First-principles data

Formula & Space group & Functional & Result \\
\hline
Ni8RuRh2 & C2/m & DFT (r2SCAN) & Ni 3d PDOS at E$_{F}$ (states/eV/Ni atom) 0.96; Ru 4d PDOS at E$_{F}$ (states/eV/Ru atom) 0.96; Rh 4d PDOS at E$_{F}$ (states/eV/Rh atom) 0.77 \\
Cr$_{4}$NbSc & F-43m & DFT (r2SCAN) & Sc 3d PDOS at E$_{F}$ (states/eV/Sc atom) 0.27; Nb 4d PDOS at E$_{F}$ (states/eV/Nb atom) 0.36; Cr 3d PDOS at E$_{F}$ (states/eV/Cr atom) 0.36 \\
YNi9Si3 & C2/m & DFT (r2SCAN) & Y 4d PDOS at E$_{F}$ (states/eV/Y atom) 0.37; Ni 3d PDOS at E$_{F}$ (states/eV/Ni atom) 0.69; Si 3p PDOS at E$_{F}$ (states/eV/Si atom) 0.33 \\
Ir$_{3}$La$_{2}$Rh & R-3m & DFT (r2SCAN) & La 5d PDOS at E$_{F}$ (states/eV/La atom) 0.17; La 4f PDOS at E$_{F}$ (states/eV/La atom) 0.027; Rh 4d PDOS at E$_{F}$ (states/eV/Rh atom) 0.31; Ir 5d PDOS at E$_{F}$ (states/eV/Ir atom) 0.44 \\
AuHfPd & C2/m & DFT (r2SCAN) & Hf 5d PDOS at E$_{F}$ (states/eV/Hf atom) 0.48; Pd 4d PDOS at E$_{F}$ (states/eV/Pd atom) 0.083; Au 5d PDOS at E$_{F}$ (states/eV/Au atom) 0.040 \\
Ge$_{2}$Se$_{3}$SiY$_{6}$ & C2/m & r2SCAN+rVV10 & Y 4d PDOS at E$_{F}$ (states/eV/Y atom) 0.16; Ge 4s PDOS at E$_{F}$ (states/eV/Ge atom) 0.00; Ge 4p PDOS at E$_{F}$ (states/eV/Ge atom) 0.20; Si 3p PDOS at E$_{F}$ (states/eV/Si atom) 0.19; Se 4p PDOS at E$_{F}$ (states/eV/Se atom) 0.043 \\
InRhSn$_{2}$ & Cmcm & DFT (r2SCAN) & Rh 4d PDOS at E$_{F}$ (states/eV/Rh atom) 0.52; In 5s PDOS at E$_{F}$ (states/eV/In atom) 0.15; In 5p PDOS at E$_{F}$ (states/eV/In atom) 0.15; Sn 5s PDOS at E$_{F}$ (states/eV/Sn atom) 0.14; Sn 5p PDOS at E$_{F}$ (states/eV/Sn atom) 0.15 \\
ordered LaSbTe$_{0.5}$S$_{0.5}$ & P4mm & r2SCAN+rVV10 & La 5d PDOS at E$_{F}$ (states/eV/La atom) 0.030; La 4f PDOS at E$_{F}$ (states/eV/La atom) 0.014; Sb 5s PDOS at E$_{F}$ (states/eV/Sb atom) 0.035; Sb 5p PDOS at E$_{F}$ (states/eV/Sb atom) 0.16; Te 5s PDOS at E$_{F}$ (states/eV/Te atom) 0.001; Te 5p PDOS at E$_{F}$ (states/eV/Te atom) 0.012 \\
MgMnO$_{6}$Pt & P-31c & DFT (r2SCAN) & Mn 3d PDOS at E$_{F}$ (states/eV/Mn atom) 0.27; Pt 5d PDOS at E$_{F}$ (states/eV/Pt atom) 0.56; O 2p PDOS at E$_{F}$ (states/eV/O atom) 0.45 \\
AuLaZn & Pnma & DFT (r2SCAN) & La 5d PDOS at E$_{F}$ (states/eV/La atom) 0.79; La 4f PDOS at E$_{F}$ (states/eV/La atom) 0.11; Au 5d PDOS at E$_{F}$ (states/eV/Au atom) 0.048; Zn 3d PDOS at E$_{F}$ (states/eV/Zn atom) 0.005 \\
InTiZr$_{6}$ & P4/mmm & DFT (r2SCAN) & Zr 4d PDOS at E$_{F}$ (states/eV/Zr atom) 1.08; Ti 3d PDOS at E$_{F}$ (states/eV/Ti atom) 1.24; In 5s PDOS at E$_{F}$ (states/eV/In atom) 0.030; In 5p PDOS at E$_{F}$ (states/eV/In atom) 0.41 \\
BMn$_{6}$P & C2 & DFT (r2SCAN) & Mn 3d PDOS at E$_{F}$ (states/eV/Mn atom) 0.61; B 2p PDOS at E$_{F}$ (states/eV/B atom) 0.18; P 3p PDOS at E$_{F}$ (states/eV/P atom) 0.084 \\
Zr3ON & R-3 & DFT (r2SCAN) & Zr 4d PDOS at E$_{F}$ (states/eV/Zr atom) 0.66; O 2p PDOS at E$_{F}$ (states/eV/O atom) 0.11; N 2p PDOS at E$_{F}$ (states/eV/N atom) 0.14 \\
AsGeTe$_{2}$Y$_{4}$ & P2/m & r2SCAN+rVV10 & Te 5p PDOS at E$_{F}$ (states/eV/Te atom) 0.061 \\
MgNbNi$_{2}$Sn$_{2}$ & R3m & DFT (r2SCAN) & Nb 4d PDOS at E$_{F}$ (states/eV/Nb atom) 0.76; Ni 3d PDOS at E$_{F}$ (states/eV/Ni atom) 0.36; Sn 5s PDOS at E$_{F}$ (states/eV/Sn atom) 0.018; Sn 5p PDOS at E$_{F}$ (states/eV/Sn atom) 0.45 \\
BiP$_{2}$Sc$_{4}$ & Cmcm & DFT (r2SCAN) & Sc 3d PDOS at E$_{F}$ (states/eV/Sc atom) 0.88; Bi 6s PDOS at E$_{F}$ (states/eV/Bi atom) 0.004; Bi 6p PDOS at E$_{F}$ (states/eV/Bi atom) 0.098; P 3p PDOS at E$_{F}$ (states/eV/P atom) 0.063 \\